crystal	space group	system	theory	remark	result
In2O3 (Ia-3) doped with aluminum to 9.5×10²⁰ cm⁻³ (3.12% of the indium sites)	-	periodic array of neutral dopants, site beside 6 O, at the undoped r2SCAN lattice, site symmetry -3, no spin-orbit coupling	r2SCAN	not checked against measurements; another form is close in energy, and other methods may prefer it	shift of the valence band maximum on doping, referenced to the host atomic cores 0.023 eV; Bloch character retained by the valence band edge 93 %; percentage contribution of aluminum to the valence band maximum (VBM) 0.1 %; E_C(doped) − E_C(undoped) with the host cores aligned 0.021 eV; retained spectral weight at the conduction band minimum (CBM) 100 %; Al contribution to the conduction band minimum 0.7 %
a-InGaZnO4 model prepared by cooling at 270 K/ps	-	O atom (bonded to 1 In and 2 Ga; 3.23 Å from the defect) at an O vacancy (charge 0; the missing O was bonded to 1 Ga and 2 Zn; nearest metals Ga at 1.5 Å, Zn at 1.7 Å, Zn at 1.9 Å, Ga at 2.7 Å and Ga at 2.7 Å)	r2SCAN	such values missed their lab check; a learned potential made the glass; includes a lasting rearrangement of the glass	C_Q (e²qQ/h) of ¹⁷O 3.28 MHz; η_Q 0.66
yttrium	P63/mmc, no. 194	γ-line for a rigid shift of 1/3[-12-10] on the (10-10) plane	r2SCAN	-	magnitude of the slip vector 3.682 Å
Al1 N1 Ti2	P63/mmc, no. 194	H diffusing interstitially	RPBE on rescaled r²SCAN geometries	not checked against measurements	diffusion barrier in the (001) plane without zero-point correction 0.36 eV; migration energy E_m within the (001) plane including r2SCAN ZPE 0.37 eV
gas-phase dissociation TeEtF → TeEt + F	-	-	PBE0-D3(BJ)//ωB97X-D3(BJ)	not checked against measurements	bond dissociation energy D_0 3.47 eV
HfZrO4	Pc	C on O's site next to interstitial H, polar orthorhombic phase, Hf and Zr in alternate (001) planes, charge +3, on the O site with 2 Zr at 2.04 to 2.16 Å and 1 Hf at 2.13 Å, atom: Zr with 6 O at 2.01 to 2.28 Å, 1 H at 2.42 Å and 1 C at 2.54 Å, 2.3 Å from the defect	HSE06 ΔSCF on r²SCAN geometries	such values missed their lab check, which had only other elements	ΔBE(Zr 3d) vs. defect-free bulk 0.92 eV
amorphous indium gallium zinc oxide with an atomic ratio of In:Ga:Zn = 4:1:1	-	hydroxyl's O at interstitial H (charge +1)	LAK with a full core hole on r²SCAN geometries	such values missed their lab check; a learned potential made the glass; some sites aren't minima in HSE06; some sites include a lasting rearrangement of the glass	site-averaged O K-edge NEXAFS centroid for the 5 atoms with a first coordination shell of 2 In and 1 Zn (528–548 eV window, 1 eV broadening, calibrated to the experimental peak position of ZnO) 539.37 eV; O K-edge XAS centroid (528–548 eV, 1 eV broadening, calibrated to the measured ZnO peak, averaged over the 5 O sites bonded to 3 In) 539.30 eV; shift in the O K-edge absorption threshold from that of the same atom with no defect, average of 16 sites 2.02 eV; ΔE_onset (O K-edge XAS, same atom with defect minus without, min over 16 sites) 1.22 eV; defect-induced shift of the O K-edge XAS onset for the same atom (highest of 16 sites) 2.44 eV; spread (1 s.d.) of the X-ray absorption onset shift at the oxygen K edge among 16 sites 0.35 eV
scandium monosilicide	Cmcm, no. 63	Si(i) center	PBEsol	the same calculation in r2SCAN missed its lab check on diffusion in compounds	activation energy for migration along [100] 1.63 eV; activation energy for diffusion along a (formation + migration), stoichiometric crystal at 300 °C 4.57 eV; E_m along c 1.53 eV; activation enthalpy for diffusion parallel to c, ΔH_f + ΔH_m, at stoichiometry and 300 °C 4.48 eV